Computed values

We ran rev-vdW-DF2 on the band of the Si-H stretch of SiH bonded to three Si (the 2nd highest in wavenumber of 3 such; 2 modes per cell) at the reacting site after the step Si-H* + Ir(acac)3 → Si-Ir(acac)2* + Hacac on H-terminated Si(100)-(2×1) (one H per dimer atom) (1.2 nm² cell) (remark: the product may have lower forms) and found that its mean length of the stretching bonds is 1.497 Å.